Calculated properties

Pt5PdCo5Ni (Cm) was studied in PET-OMat-S (machine-learned potential), where its elastic-constant Debye temperature T<sub>D</sub> equals 352.8 K.

Within PBEsol, a neutral vacancy on the N sublattice (V<sub>N</sub>) (next to 4 Mo and 2 Nb) in orthorhombic NbMoN<sub>2</sub> (Pmma) (32-atom simulation cell, with respect to the elemental phases) is found to have a formation energy of 2.5 eV.

rhombohedral Cs<sub>5</sub>CuAs<sub>2</sub> (R-3m) was studied in r2SCAN+D3(BJ)-ATM (remark: doubtful: it includes the strain energy of another functional's geometry), where its formation enthalpy equals -0.5 eV/atom.

Within HISS, the (100) surface of RbKSb2S4 (C2) (15.2 Å film) is found to have a theoretical smallest valence-to-conduction band gap at the same k-point of 2.745 eV.

Within r2SCAN, Zr3Ti5Cd4Au4 (Pm) is found to have an average bond length from Ti to its 9 closest atoms of 2.923 angstrom and an average bond length from Zr to its 9 closest atoms of 2.976 angstrom.

Ca-site Na (Na<sub>Ca</sub>) in orthorhombic BaCaZnSe<sub>3</sub> (Cmcm) (1-in-6 replacement) was studied in r2SCAN+D3(BJ)-ATM, where its substitution energy E<sub>sub</sub> equals 3.4 eV.

Within PBEsol, ε-titanium(II) oxide (remark: doubtful: the average over energy may be far from the value at the Fermi level itself, and can even change the other way) is found to have a D(E) averaged from about 0.4 eV below to about 0.4 eV above E<sub>F</sub> of 0.260 states/eV per atom.

A neutral Cd-on-Te antisite defect (Cd<sub>Te</sub>) (next to 1 Cd and 3 Zn) in monoclinic ordered Cd<sub>0.5</sub>Zn<sub>0.5</sub>Se<sub>0.75</sub>Te<sub>0.25</sub> (Pm) (32 atoms/cell) was studied in PBEsol, where its theoretical energy gap between occupied and unoccupied states equals 0.060 eV.

Within r2SCAN, the (11-20) surface of Nb2GaC MAX phase (P63/mmc) (7.8 Å film) is found to have a work function φ of 3.5 eV.

TaMo3Ir8Co4 (Cm) was studied in PBEsol, where its D(E) averaged from about 0.4 eV below to about 0.4 eV above E<sub>F</sub> equals 0.723 states/eV per atom and its formation energy referenced to the Ama2 phases of TaIr<sub>2</sub>Co and MoIr<sub>2</sub>Co equals -4.038 meV atom⁻¹.

Within r2SCAN-L, a neutral In vacancy in Hf3Rh2In3 (P31m) (48-atom cell) is found to have a D(E) averaged from about 0.4 eV below to about 0.4 eV above E<sub>F</sub> of 0.484 states/eV per atom.

La-site Pr (Pr<sub>La</sub>) (4-fold site) in orthorhombic La<sub>4</sub>SbN<sub>2</sub> (Cmcm) (Pr doping level: 12.5%) was studied in mTASK, where its largest atomic spin magnetic moment equals 2.276 μ_B.

Within optB88-vdW, a neutral vacancy on the Hf sublattice (V<sub>Hf</sub>) in hexagonal HfPo (P6<sub>3</sub>/mmc) (36-site supercell, μ_Hf at the Hf-rich limit) (remark: doubtful: it includes the strain energy of another functional's geometry) is found to have a formation energy of -3.7 eV.

Within r2SCAN, a neutral In-on-As antisite defect (In<sub>As</sub>) (next to 2 Al and 2 In) in tetragonal ordered In<sub>0.75</sub>Al<sub>0.25</sub>As (P-4m2) (32 atoms/cell) (remark: doubtful) is found to have a net spin magnetization integrated over the cell of 0.222 μ_B and a largest atomic spin magnetic moment of 0.033 μ_B.

hexagonal CoIn (P6/mmm) was studied in r2SCAN, where its D(E) averaged from about 0.4 eV below to about 0.4 eV above E<sub>F</sub> equals 0.547 states/eV per atom, its spin polarization around the Fermi energy equals -49.63 % and its largest atomic spin magnetic moment equals 1.707 μ_B.

A neutral vacancy on the Pd sublattice (V<sub>Pd</sub>) (8-fold site) in tetragonal Pd<sub>4</sub>CuAl<sub>3</sub> (P4/mmm) (32-atom simulation cell, with respect to the elemental phases) was studied in r2SCAN, where its formation energy equals 1.8 eV.

a trigonal CsYMnBr<sub>6</sub>(11-20) slab (P312) (14.0 Å slab) was studied in LDA, where its valence band maximum below the vacuum level equals 6.2 eV.

an orthorhombic RbTl<sub>2</sub>F<sub>7</sub>(100) slab (Cmmm) (6.9 Å slab) was studied in PBEsol, where its surface energy γ equals 0.3 J/m2.

Within LDA, hexagonal Zr<sub>3</sub>PdPtNiAl<sub>3</sub> (P-6) is found to have a theoretical band gap of 0.0 eV.

monoclinic Hf<sub>3</sub>CoGa<sub>3</sub> (C2/m) was studied in PBEsol (remark: without LO-TO splitting), where its ω<sub>max</sub>(Γ) equals 288 cm⁻¹.

Within r2SCAN, a sheet of ordered HfS<sub>0.5</sub>Se<sub>1.5</sub> is found to have an EA of 5.0 eV.

tetragonal RuPt<sub>5</sub> (P4/mmm) was studied in HSE12, where its D(E) averaged from about 0.2 eV below to about 0.2 eV above E<sub>F</sub> equals 0.902 states/eV per atom.

F substituting for O (site 1 of 3) in NaH3N2C2O3 (P21/m) (1 in 12) was studied in PBEsol, where its net spin magnetization integrated over the cell equals 1 μ_B and its largest atomic spin magnetic moment equals 0.297 μ_B.

Within mBEEF, a tetragonal Fe<sub>2</sub>ZnAl(100) slab (I-4m2) (7.2 Å slab) is found to have a D(E) averaged from about 0.2 eV below to about 0.2 eV above E<sub>F</sub> of 0.652 states/eV per atom, a spin polarization around the Fermi energy of -44.25 % and a largest atomic spin magnetic moment of 2.813 μ_B.